[r2SCAN] cubic LiAg3O2 (space group Pn-3m): ΔHf = -0.28 eV atom⁻¹
[rVV10] monoclinic GeSnS3Se (space group Pm) (remark: without LO-TO splitting): highest Γ-point phonon frequency = 319 cm⁻¹
[r²SCAN+rVV10] trigonal Al2B (space group P-3m1): average volume per atom = 14.0 Å³ per atom
[PBEsol] orthorhombic WRu2Cu (space group Ama2) (remark: without LO-TO splitting): highest Γ-point phonon frequency = 271 cm⁻¹